Computed values

Ga5P2As3 in Imm2 was studied in r²SCAN, where its formation energy equals -0.48 eV per atom.
Within BLYP, orthorhombic Zn3Ir6Mo2Cr in Cmmm, no. 65 (remark: doubtful: it includes the strain energy of another functional's geometry) is found to have a formation energy of -0.21 eV per atom.
tetragonal TiGeO4 in I-4m2, no. 119 was studied in GGA-PBEsol, where its formation energy equals -2.40 eV per atom.
Within rev-vdW-DF2, Cd3Zn3S2Se4 in P3m1 is found to have a formation energy of -0.64 eV per atom.
Within PET-OMat-S (machine-learned potential), TaPt in P4/nmm is found to have a formation energy of -0.62 eV per atom.
Within PET-OMat-S (machine-learned potential), hexagonal Al3Ag2Sc in P6/mmm, no. 191 is found to have a formation energy of -0.22 eV per atom.
Within GGA-PBEsol, orthorhombic ordered Cs0.5Rb0.5NaTiO3 in Amm2, no. 38 is found to have a formation energy of -2.48 eV per atom.
Mg2GeO4 in Fd-3m was studied in HSE, where its formation energy equals -2.47 eV per atom.
cubic Cu2Pd in Fd-3m, no. 227 was studied in HSE, where its formation energy equals -0.11 eV per atom.
trigonal In2B6N5P3 in P3m1, no. 156 was studied in GGA-PBEsol, where its formation energy equals -0.07 eV per atom.
rhombohedral Sn2AsS in R-3m, no. 166 was studied in HSE, where its formation energy equals -0.13 eV per atom.
orthorhombic CdHgBeTe3 in Imm2, no. 44 was studied in MACE-MPA-0 (machine-learned potential), where its formation energy equals -0.29 eV per atom.
rhombohedral ordered GaTe0.25Se0.25S0.5 in R3m, no. 160 was studied in vdW-DF3-opt2, where its formation energy equals -0.54 eV per atom.
monoclinic VTiZrSi6 in Cm, no. 8 was studied in PET-OMAD-S (machine-learned potential) (remark: doubtful: it relaxed to a cell whose proportions differ from the given one's by over 8%), where its formation energy equals -0.44 eV per atom.
Within r²SCAN+D4, AgSO4 in I-4 is found to have a formation energy of -1.02 eV per atom.
triclinic TaSc4Lu2O12 in P1, no. 1 was studied in GGA-PBEsol, where its formation energy equals -3.38 eV per atom.
Within HSE, orthorhombic AuTa in Pmma, no. 51 (remark: doubtful: it includes the strain energy of another functional's geometry) is found to have a formation energy of 0.02 eV per atom.
trigonal ordered PtS0.5SeTe0.5 in P3m1, no. 156 was studied in optB86b-vdW, where its formation energy equals -0.35 eV per atom.
Within HSE06+D3(BJ), NbCdBr4 in C2/m is found to have a formation energy of -0.85 eV per atom.
tetragonal RhMoV2 in P4/mmm, no. 123 was studied in r²SCAN, where its formation energy equals -0.26 eV per atom.
Within GGA-PBEsol, LaZnCd in P63/mmc is found to have a formation energy of -0.33 eV per atom.
Within GGA-PBEsol, orthorhombic Ti4CN3 in Cmmm, no. 65 is found to have a formation energy of -1.73 eV per atom.
Within GGA-PBEsol, Hg4SSe3 in P3m1 is found to have a formation energy of -0.20 eV per atom.
Within PET-OMAD-S (machine-learned potential), PbZn3Se3Te in Pmm2 is found to have a formation energy of -0.46 eV per atom.
Within GGA-PBEsol, monoclinic InGa2Al3As4BiSb in Cm, no. 8 is found to have a formation energy of -0.18 eV per atom.
Within GGA-PBEsol, Mg2AuIn in P4/mmm is found to have a formation energy of -0.32 eV per atom.
monoclinic ZrZn2O4 in C2/m, no. 12 was studied in revTPSS (remark: doubtful: it includes the strain energy of another functional's geometry), where its formation energy equals -2.19 eV per atom.
GdY3Ir6Ga2 in R3m was studied in HSE, where its formation energy equals -0.93 eV per atom.
rhombohedral HfGeS2 in R-3m, no. 166 was studied in r²SCAN, where its formation energy equals -1.01 eV per atom.
Cu2ZnI4 in I-42m was studied in PET-MAD-S 1.6 (machine-learned potential), where its formation energy equals -0.55 eV per atom.
Within MACE-MPA-0 (machine-learned potential), orthorhombic CuGeNO in Pmc21, no. 26 is found to have a formation energy of -0.61 eV per atom.
Within r²SCAN, rhombohedral BeMg3S2Se2 in R3m, no. 160 is found to have a formation energy of -1.34 eV per atom.